trigonal Mg6O7 (space group P-3m1, no. 164) was studied in HSE06 hybrid DFT, where its computed minimum direct band gap equals 5.33 eV.

trigonal HfMo2O8 (space group P-31c, no. 163) was studied in HSE06 hybrid DFT, where its computed minimum direct band gap equals 4.78 eV and its computed fundamental gap including spin–orbit effects equals 4.65 eV.

K3Na5Ba4O8 (space group P-3m1) was studied in HSE06 hybrid DFT, where its computed minimum direct band gap equals 3.71 eV.

Within HSE06 hybrid DFT, cubic HgNa2Te (space group Fm-3m, no. 225) is found to have a computed minimum direct band gap of 1.11 eV.

tetragonal MgN4Ta2 (space group P4_122, no. 91) was studied in HSEsol, where its computed minimum direct band gap equals 1.94 eV, its computed fundamental gap including spin–orbit effects equals 1.95 eV, its density equals 9.01 g/cm3 and its formation energy ΔEcp relative to the most competing phases equals 103 meV/atom.

Within HSE06 hybrid DFT, orthorhombic O5SbV (space group P2_12_12_1, no. 19) is found to have a computed minimum direct band gap of 3.88 eV and a computed fundamental gap including spin–orbit effects of 3.88 eV.

orthorhombic AlCd2LiTe4 (space group Pmn2_1, no. 31) was studied in HSE06+D3, where its computed minimum direct band gap equals 2.63 eV, its computed fundamental gap including spin–orbit effects equals 2.35 eV, its density equals 5.21 g/cm3 and its formation energy ΔEcp relative to the most competing phases equals 3 meV/atom.

Within HSE06 hybrid DFT, rhombohedral perovskite AlO3Pr (remark: 4f levels left out) is found to have a computed minimum direct band gap of 5.51 eV and a computed fundamental gap including spin–orbit effects of 5.42 eV.

tetragonal GaLiN4PY (space group I-4, no. 82) was studied in HSE06 hybrid DFT, where its computed minimum direct band gap equals 4.61 eV and its computed fundamental gap including spin–orbit effects equals 4.39 eV.

Sr2Ag(BO3)2 (space group C2/m) was studied in HSE06 hybrid DFT, where its computed minimum direct band gap equals 2.09 eV.

Within HSE06 hybrid DFT, β-In2Se3 is found to have a computed minimum direct band gap of 1.00 eV and a computed fundamental gap including spin–orbit effects of 0.57 eV. In experiments on it, the smallest direct gap is 1.16 eV (β, in the basal plane, 300 K, optical absorption) and the band gap is 1.42 eV (β, single crystal, extrapolated to 0 K, assuming intrinsic conduction, electrical conductivity).

TiSn3F12 (space group P-1) was studied in HSE06 hybrid DFT, where its computed minimum direct band gap equals 4.22 eV and its computed fundamental gap including spin–orbit effects equals 4.11 eV.